1. GaZnNd (P6_3mc, #186): r2SCAN density 7.11 g/cm³, states at Fermi level 0.113 per eV per atom
2. structure no. 280280 of silicon in the +2 charge state, with addition of 2 oxygen and 1 sulfur and removal of 1 silicon atom(s): r2SCAN energy from the start -0.79 eV
3. B2 IrAl (Pm-3m), (211) surface: r2SCAN surface energy 2.34 J/m2
4. Pd2Ba2BBr2 (I4/mmm, #139): r2SCAN+rVV10 formation energy -1.27 eV/atom